First-principles data

LDA run on tetragonal In₂MgPo₄ (I-42m, tetragonal), (101) slab, slab thickness = 5.7 Å finished: ionization potential = 5.17 eV
PBEsol run on monoclinic FrAsH (C2/m, monoclinic), (010) slab, slab thickness = 5.7 Å finished: ionization potential = 1.73 eV
r2SCAN run on monoclinic Sn₂Mg₂GeO₈ (C2/m, monoclinic), (100) slab, slab thickness = 5.0 Å finished: ionization potential = 7.39 eV
HISS run on trigonal VCrTlI₆ (P312, trigonal), (11-20) slab, slab thickness = 10.6 Å finished: ionization potential = 6.31 eV